Simulation summary

With r2SCAN on r2SCAN+rVV10 geometries, we obtain for a C atom (bonded to 3 H and C) of intact adsorbed EtSH on clean (111) surface of platinum (θ = 0.94 nm⁻²) a Bader charge of C (ground state) of 0.01 e, a Bader charge of C (with the core hole, counting its charge) of -1.10 e and an adsorbate's gain of Bader electrons with the core hole (which overstates the charge transfer) of 0.39. Calculations on a C atom (bonded to 3 H and C) of intact adsorbed EtSH on bare Cu(100) (coverage 0.99 per nm²) with r2SCAN on r2SCAN+rVV10 geometries yield a Bader charge of C (ground state) of 0.07 e. Calculations on a C atom (bonded to 3 H and O) of intact adsorbed MeOH on pristine β-Si3N4(10-10) (θ = 0.76 nm⁻²) with r2SCAN on r2SCAN+rVV10 geometries yield a Bader charge of C (ground state) of 0.29 e. Calculations on a C atom (in C5H7O2; bonded to O and 3 C; one of 2 alike) of reacted acetylacetone (enol) (split into C5H7O2 (on C and Si) and H (on C)) on bare 4H-SiC(11-20) (θ = 0.93 nm⁻²) with r2SCAN on r2SCAN+rVV10 geometries (remark: other products may be lower) yield a Bader charge of C (ground state) of 0.47 e, a Bader charge of C (with the core hole, counting its charge) of -0.54 e, an adsorbate's gain of Bader electrons with the core hole (which overstates the charge transfer) of 0.31 and a range of the initial-state C 1s shifts over the like atoms (highest less lowest) of 0.20 eV. Calculations on a C atom (in C5HF6O2; bonded to O and 2 C; one of 2 alike) of reacted hexafluoroacetylacetone (enol) (split into C5HF6O2 (on Cu) and H (on O)) on pristine Cu2O (111) facet (θ = 0.81 nm⁻²) with r2SCAN on r2SCAN+rVV10 geometries (remark: another termination may be more stable; the surface is metastable, as it has a lower form; includes a rearrangement of the slab; other products may be lower) yield a Bader charge of C (ground state) of 0.82 e. Calculations on a C atom (in C5H7O2; bonded to O and 2 C; one of 2 alike) of reacted acetylacetone (enol) (split into C5H7O2 (on Al) and H (on O)) on clean (1-102) face of Al2O3 in the alpha phase (θ = 0.82 nm⁻²) with r2SCAN on r2SCAN+rVV10 geometries (remark: other products may be lower; less sure, as electrons probably drifted into a level that the hole pulls down) yield a Bader charge of C (with the core hole, counting its charge) of -0.39 e and an adsorbate's gain of Bader electrons with the core hole (which overstates the charge transfer) of 0.17. Calculations on a C atom (in C4H10AlO; bonded to 3 H and Al) of the adsorbed product of the step AlMe2(OiPr) → AlMe(OiPr)* + Me* on pristine TiN (100) facet (θ = 0.86 nm⁻²) with r2SCAN on r2SCAN+rVV10 geometries (remark: the program warned about the relaxation's electronic state; the product may have lower forms; the hole is probably overscreened in this small cell) yield a Bader charge of C (with the core hole, counting its charge) of -1.43 e and an adsorbate's gain of Bader electrons with the core hole (which overstates the charge transfer) of 0.48. Calculations on a C atom (bonded to H and 2 C, and to Si of the surface) of intact adsorbed pyridine on bare 2×2 adatom–rest-atom reconstructed (111) face of Si (θ = 0.65 nm⁻²) with r2SCAN on r2SCAN+rVV10 geometries (remark: the real surface's full reconstruction is left out) yield a Bader charge of C (ground state) of -0.41 e, a Bader charge of C (with the core hole, counting its charge) of -1.31 e and an adsorbate's gain of Bader electrons with the core hole (which overstates the charge transfer) of 0.48. With r2SCAN on r2SCAN+rVV10 geometries, we obtain for a C atom (in C6H18SbSi2Sn; bonded to 3 H and Si; one of 6 alike) of the adsorbed product of the step O-SnCl* + Sb(SiMe3)3 → O-Sn(Sb(SiMe3)2)* + SiMe3Cl (earlier: SnCl2 binds at O-H and loses Cl as HCl) on hydroxylated α-cristobalite SiO2(101) (single silanols, 4.9 OH/nm²) (θ = 0.61 nm⁻²) (remark: the product may have lower forms; less sure, as electrons probably drifted into a level that the hole pulls down) a Bader charge of C (with the core hole, counting its charge) of -1.40 e and an adsorbate's gain of Bader electrons with the core hole (which overstates the charge transfer) of 0.09.